DFT results

YSbSe3 (#62) / r2SCAN+rVV10 / net moment: 0.00 μB per atom
Sr24GaSb8O24B7 (#187) / r2SCANh / net moment: 0.00 μB per atom